Computed values

tetragonal O6TiZr2 in #136, (100) facet, 7.1 Å thick / DFT (LDA) (remark: doubtful: it includes the strain energy of another functional's geometry) / specific surface energy 1.35 J m-2